crystal & case & theory & remark & Arrhenius activation energy of molecular desorption at 250 °C [eV] & log10[k_des,mol (s⁻¹)] at 150 °C & log10[k_des,mol (s⁻¹)] at 250 °C & log10[k_des,mol (s⁻¹)] at 350 °C \\
\hline
amorphous SiO₂ surface with an OH density of 4.1 nm⁻² & tricarbonyl(trimethylenemethane)ruthenium adsorbed on a full inhibitor layer of methanesulfonic acid (bound by MeSO3H + OH* → CH3SO3* + H2O; 3.4 per nm²), 1.45 nm² cell & transition-state theory on optB88-vdW//r2SCAN+rVV10 & not checked against measurements; one patch of a glass that a learned potential made; the slab has a lower form; with estimated vibrations & 0.72 & 9.0 & 10.6 & 11.7 \\